Simulation summary

Task: estimate the HSE06 with independent particles result for monoclinic tantalum niobium oxide (TaNbO₅) in No. 9 (wavelength: 193).
Answer: HSE06 absorption coefficient at 193 nm 88.11 per μm, ion-clamped IPA dielectric constant computed on HSE06 bands 4.77 and Vd (HSE06 bands) 25.6

Q: What does HSE06 with independent particles give for rhombohedral lutetium bismuth oxide (LuBi₃O₆) in No. 146 (wavelength: 193)?
A: The HSE06 absorption coefficient at 193 nm is 88.34 per μm, the ion-clamped IPA dielectric constant computed on HSE06 bands is 5.25 and the Vd (HSE06 bands) is 17.6.

Task: estimate the HSE06 with independent particles result for rhombohedral iridium gallium silicide (IrGaSi₆) in No. 148 (wavelength: 193).
Answer: HSE06 absorption coefficient at 193 nm 188.82 per μm and ion-clamped IPA dielectric constant computed on HSE06 bands 19.27

Task: estimate the HSE06 with independent particles result for tetragonal Li₂Ba₃Te₂F₄ in No. 139 (wavelength: 193).
Answer: HSE06 absorption coefficient at 193 nm 97.24 per μm, ion-clamped IPA dielectric constant computed on HSE06 bands 3.90 and Vd (HSE06 bands) 16.3

Task: estimate the HSE06 with independent particles result for monoclinic scandium vanadium oxide (ScVO₄) in No. 13 (wavelength: 193).
Answer: HSE06 absorption coefficient at 193 nm 76.97 per μm, ion-clamped IPA dielectric constant computed on HSE06 bands 5.42 and Vd (HSE06 bands) 17.7

Q: What does HSE06 with independent particles give for orthorhombic bismuth niobium oxide (Bi₃NbO₇) in No. 20 (wavelength: 193)?
A: The HSE06 absorption coefficient at 193 nm is 91.58 per μm, the ion-clamped IPA dielectric constant computed on HSE06 bands is 5.55 and the Vd (HSE06 bands) is 16.2.

Task: estimate the HSE06 with independent particles result for orthorhombic magnesium palladium oxide (MgPd₃O₆) in No. 65 (wavelength: 193).
Answer: HSE06 absorption coefficient at 193 nm 93.18 per μm and ion-clamped IPA dielectric constant computed on HSE06 bands 8.13